DFT results

Crystal & Space group & Method & Result \\
\hline
Zr$_2$HfC & P6$_3$/mmc & r2SCAN & volume per atom 19 Å³ per atom \\
Sc$_2$GaC$_2$ & I4/mmm & PBEsol & ρλ figure of merit for basal-plane transport 13.36 10⁻¹⁶ Ω m²; ρλ figure of merit for c-axis transport 14.98 10⁻¹⁶ Ω m²; ν$_H$ 0.218; longitudinal acoustic velocity (polycrystalline average) 7.508 km s⁻¹; polycrystalline shear wave velocity 4.509 km s⁻¹; Debye temperature Θ$_D$ from the average sound velocity 625.2 K \\